| compound | symmetry | theory | result |
|---|---|---|---|
| V4Ru4Pt5 | I4/m | DFT-r2SCAN | m(V) 1.02 μB; m(Ru) -0.40 μB |
| CsCeTiS$_4$ | P2$_1$/m | r2SCAN+rVV10 | m(Ce) 0.97 μB |
| Cs$_2$KFe(CN)$_6$ (dicesium potassium ferricyanide) | P2$_1$/c | DFT-r2SCAN | m(Fe) 0.88 μB |
| EuAu$_3$(CN)$_6$·3H$_2$O | P6$_3$/mcm | r2SCAN+rVV10 | m(Eu) 6.14 μB |
| CuMg4O5 | I4/mmm | r2SCAN+U | m(Cu) 0.69 μB |
| Ba$_2$CrPuO$_6$ | Fm$\bar{3}$m | r2SCAN+U | m(Cr) 2.45 μB; m(Pu) -2.70 μB |
| TiNbNi$_{14}$ | P4/mmm | DFT-r2SCAN | m(Ti) -0.15 μB; m(Nb) -0.10 μB |
| Ra$_2$YIrO$_6$ | Fm$\bar{3}$m | DFT-r2SCAN | m(Ir) 0.84 μB; m(O) 0.13 μB |
| Sr12Pd5In | Immm | DFT-r2SCAN | m(In) 0.10 μB |
| VMnRuPt | Pmmm | DFT-r2SCAN | m(V) -1.31 μB; m(Mn) 3.64 μB; m(Ru) 0.62 μB; m(Pt) 0.09 μB |
| NaCeCu$_2$Cl$_8$ | P$\bar{1}$ | r2SCAN+U | m(Ce) -0.05 μB; m(Cu) 0.37 μB |
| FeCrV$_4$O$_{12}$ | C2 | r2SCAN+U | m(Fe) 3.97 μB; m(Cr) -2.36 μB |
| Tl$_3$Np$_3$PuSe$_8$ | R$\bar{3}$m | r2SCAN+rVV10 | m(Np) 3.54 μB; m(Pu) 4.76 μB |
| Np(IO$_3$)$_4$ | P4$_2$/n | r2SCAN+rVV10 | m(Np) 2.66 μB |
| K4CaPu3O12 | Im-3m | DFT-r2SCAN | m(Pu) 1.95 μB |
| NbNi$_4$Pt | F$\bar{4}$3m | DFT-r2SCAN | m(Nb) -0.08 μB; m(Ni) 0.30 μB |